Formula	System	Theory	Remark	Result
C_O close to the interface of the a-SiO₂/a-InGaZnO₄ heterostructure, model no. 2	within non-crystalline InGaZnO₄, 1.9 Å from interface no. 1	HISS	one site in one model; one charge is only metastable; the glass itself may hold the carrier; includes a wider rearrangement of the stack; an unsure charge correction; the same calculation in HSE06 missed its lab check	ε(+6/+4) − E_VBM, a-InGaZnO₄ 3.92 eV
V_Ga + 2H complex near the amorphous Al₂O₃/amorphous InGaZnO₄ interface	within non-crystalline InGaZnO₄, 2.2 Å from interface no. 1	HSE06 hybrid DFT	one site in one model; the passivant doesn't stay bonded at the defect; includes a wider rearrangement of the stack; an unsure charge correction; this method missed its lab check	ε(+5/+1) − E_VBM, a-InGaZnO₄ 1.19 eV; ε(+1/-1) − E_VBM, a-InGaZnO₄ 1.60 eV
C on O's site with added H near the interface of amorphous HfO2 on amorphous InGaZnO4	0.9 Å into the amorphous InGaZnO4 from interface 1	HISS	one site in one model; a metastable level in HSE06; the glass itself may hold the carrier; includes a wider rearrangement of the stack; the same calculation in HSE06 missed its lab check	ε(+2/+1) − E_VBM, a-InGaZnO₄ 3.40 eV; ε(0/-1) − E_VBM, a-InGaZnO₄ 3.36 eV